Calculated properties

We ran r2SCAN on Si_Co in fcc Co (1 in 27) (remark: doubtful) and found that its total spin moment m_s of the cell is 45.65 μ_B.